DFT results

| Crystal | Symmetry | Functional | Remark | Net moment [μB/atom] |
|---|---|---|---|---|
| Heusler AlHfCu<sub>2</sub> | - | DFT (r2SCAN) | - | 0.00 |
| ZrZnGeO<sub>5</sub> | Pbam, orthorhombic | r2SCAN+U | - | 0.00 |
| SnVF4 | P21/c | r2SCAN+U+rVV10 | - | 0.00 |
| ScPS<sub>4</sub> | Pnna, orthorhombic | r2SCAN+rVV10 | - | 0.00 |
| L10 NiCu | P4/mmm | DFT-PBEsol | - | 0.00 |
| Ca<sub>9</sub>Cs<sub>2</sub>S<sub>9</sub>BrCl | P4/mmm, tetragonal | DFT (r2SCAN) | - | 0.00 |
| Sr<sub>4</sub>O<sub>6</sub>S<sub>2</sub> | C222, orthorhombic | DFT (r2SCAN) | - | 0.00 |
| Co3B2 | Cmmm | DFT (r2SCAN) | - | 0.74 |
| HfMo2Mn | C2 | DFT (r2SCAN) | - | 0.00 |
| Ag<sub>2</sub>NiZr | P-1, triclinic | DFT (r2SCAN) | - | 0.00 |
| MoNbAlO<sub>7</sub> | P2/c, monoclinic | r2SCAN+rVV10 | - | 0.00 |
| NiAs-type CrSe | P6<sub>3</sub>/mmc, hexagonal | r2SCAN+rVV10 | the magnetic order is undecided | 2.00 |
| Pd6Si | Cmcm | DFT (r2SCAN) | - | 0.00 |
| Ni<sub>2</sub>FeYGe<sub>2</sub> | P-3m1, trigonal | DFT (r2SCAN) | - | 0.00 |
| Ba2FeCrO5 | P63/mmc | r2SCAN+U | - | 0.00 |
| RuAl<sub>2</sub>O<sub>6</sub> | P-42<sub>1</sub>m, tetragonal | DFT (r2SCAN) | - | 0.00 |